Compound, System, Method, Remark, Result
a-InGaZnO4 (cooling rate 3 K/ps), "In atom (bonded to 6 O at 2.09 to 2.52 Å), quenched, defect-free, sample ID 4", HSE06 on r²SCAN geometries, "such values missed their lab check, which had only other elements; a learned potential made the glass", ¹¹⁵In NQCC (C_Q) -271 MHz
amorphous In2O3, "In atom (bonded to 5 O at 2.03 to 2.29 Å), defect-free, quenched sample 3", LAK on r²SCAN geometries, "such values missed their lab check, which had only other elements; a learned potential made the glass", ¹¹⁵In NQCC (C_Q) 199 MHz
amorphous In-Ga oxide (In:Ga = 3:1), "In atom (bonded to 6 O; 3.88 Å from the defect) at interstitial H (charge -1; as a hydroxyl; nearest metals In at 2.6 Å, In at 2.8 Å, In at 2.8 Å, In at 2.9 Å and Ga at 3.0 Å)", LAK on r²SCAN geometries, "such values missed their lab check, which had only other elements; a learned potential made the glass; the structure isn't a minimum in HSE06; it may ionize in a larger cell; metals trap two of the electrons, and in HSE06 such forms are almost never as stable as charge +1; includes a lasting rearrangement of the glass; the sign means little, as η is near 1", ¹¹⁵In NQCC (C_Q) -112 MHz
amorphous In-Ga-Zn oxide (In:Ga:Zn = 2:1:1), "In atom (bonded to 6 O; 3.65 Å from the defect) at an O vacancy (charge 0; the missing O was bonded to 2 In and 1 Ga; nearest metals In at 1.6 Å, In at 1.8 Å, In at 2.7 Å, Ga at 2.8 Å and Ga at 3.4 Å)", r2SCAN meta-GGA, "such values missed their lab check, which had only other elements; a learned potential made the glass", ¹¹⁵In NQCC (C_Q) -233 MHz; electric-field-gradient (EFG) asymmetry η 0.84
non-crystalline In–Ga–Zn oxide with [In]:[Ga]:[Zn] = 1:3:2, "In atom (bonded to 5 O at 2.08 to 2.20 Å), quenched, defect-free, sample ID 7", LAK on r²SCAN geometries, "such values missed their lab check, which had only other elements; a learned potential made the glass", ¹¹⁵In NQCC (C_Q) 208 MHz
non-crystalline In–Ga–Zn oxide with [In]:[Ga]:[Zn] = 5:1:6, "In atom (bonded to 5 O at 2.08 to 2.33 Å), quenched, defect-free, sample ID 3", HSE06 on r²SCAN geometries, "such values missed their lab check, which had only other elements; a learned potential made the glass", ¹¹⁵In NQCC (C_Q) -222 MHz
non-crystalline In–Ga–Zn oxide with [In]:[Ga]:[Zn] = 4:2:3, "In atom (bonded to 5 O; to 6 O without the defect; 2.34 Å from the defect) at an O vacancy (charge +2; the missing O was bonded to 2 In and 1 Ga; nearest metals In at 2.3 Å, In at 2.3 Å, Ga at 2.4 Å, Zn at 2.6 Å and Zn at 3.4 Å)", LAK on r²SCAN geometries, "such values missed their lab check, which had only other elements; a learned potential made the glass", ¹¹⁵In NQCC (C_Q) 242 MHz
non-crystalline In–Ga–Zn oxide with [In]:[Ga]:[Zn] = 2:2:1, "In atom (bonded to 5 O at 2.05 to 2.24 Å), quenched, defect-free, sample ID 2", LAK on r²SCAN geometries, "such values missed their lab check, which had only other elements; a learned potential made the glass; the sign means little, as η is near 1", ¹¹⁵In NQCC (C_Q) -151 MHz
non-crystalline In–Ga–Zn oxide with [In]:[Ga]:[Zn] = 3:1:1, "In atom (bonded to 5 O; 3.87 Å from the defect) at an O vacancy holding one H (charge -1; as H on metal; the missing O was bonded to 3 In and 1 Ga; nearest metals Ga at 1.4 Å, In at 2.0 Å, In at 2.5 Å, In at 3.6 Å and Ga at 3.9 Å)", HSE06 on r²SCAN geometries, "such values missed their lab check, which had only other elements; a learned potential made the glass; metals trap two of the electrons, and in HSE06 such forms are almost never as stable as charge +1", ¹¹⁵In NQCC (C_Q) 346 MHz
non-crystalline In–Ga–Zn oxide with [In]:[Ga]:[Zn] = 3:1:2, "In atom (with a share of the trapped electrons; neighbours O at 2.03, 2.17 and 2.17 Å; nearest metal In at 2.67 Å; 4.28 Å from the defect) at interstitial H (charge -1; as a hydroxyl; nearest metals Zn at 2.5 Å, Ga at 2.6 Å, Zn at 2.6 Å, Zn at 2.6 Å and In at 2.7 Å)", LAK on r²SCAN geometries, "such values missed their lab check, which had only other elements; a learned potential made the glass; it may ionize in a larger cell; metals trap two of the electrons, and in HSE06 such forms are almost never as stable as charge +1; includes a lasting rearrangement of the glass", ¹¹⁵In NQCC (C_Q) 427 MHz; electric-field-gradient (EFG) asymmetry η 0.66
non-crystalline In–Ga–Zn oxide with [In]:[Ga]:[Zn] = 1:1:2, "In atom (bonded to 6 O; to 5 O without the defect; 2.60 Å from the defect) at an O vacancy holding one H (charge +1; as H on metal; the missing O was bonded to 2 In and 2 Zn; nearest metals In at 1.9 Å, Zn at 2.5 Å, In at 2.6 Å, Zn at 3.0 Å and Zn at 3.4 Å)", r2SCAN meta-GGA, "such values missed their lab check, which had only other elements; a learned potential made the glass", ¹¹⁵In NQCC (C_Q) -225 MHz; electric-field-gradient (EFG) asymmetry η 0.28
non-crystalline In–Ga–Zn oxide with [In]:[Ga]:[Zn] = 4:1:1, "In atom (bonded to 6 O; 3.95 Å from the defect) at interstitial H (charge -1; as H on metal; nearest metals In at 1.8 Å, Zn at 2.1 Å, In at 2.6 Å, Zn at 2.8 Å and In at 3.0 Å)", LAK on r²SCAN geometries, "such values missed their lab check, which had only other elements; a learned potential made the glass; usually not the lowest form at this charge", ¹¹⁵In NQCC (C_Q) 155 MHz
amorphous In-Ga oxide (In:Ga = 1:1), "In atom (bonded to 6 O at 2.09 to 2.32 Å), defect-free, quenched sample 1", HSE06 on r²SCAN geometries, "such values missed their lab check, which had only other elements; a learned potential made the glass", ¹¹⁵In NQCC (C_Q) 265 MHz
non-crystalline In–Ga–Zn oxide with [In]:[Ga]:[Zn] = 1:4:1, "In atom (bonded to 5 O at 2.02 to 2.24 Å), quenched, defect-free, sample ID 1", r²SCAN with semicore states, "such values missed their lab check, which had only other elements; a learned potential made the glass", ¹¹⁵In NQCC (C_Q) 151 MHz
"indium zinc oxide (amorphous, 1 In per 2 Zn)", "In atom (bonded to 6 O at 2.14 to 2.27 Å) (the higher in coupling of 2 such), quenched, defect-free, sample ID 2", r2SCAN meta-GGA, "such values missed their lab check, which had only other elements; a learned potential made the glass", ¹¹⁵In NQCC (C_Q) 106 MHz; electric-field-gradient (EFG) asymmetry η 0.48
non-crystalline In–Ga–Zn oxide with [In]:[Ga]:[Zn] = 1:3:6, "In atom (bonded to 6 O at 2.13 to 2.30 Å), quenched, defect-free, sample ID 4", HSE06 on r²SCAN geometries, "such values missed their lab check, which had only other elements; a learned potential made the glass", ¹¹⁵In NQCC (C_Q) 191 MHz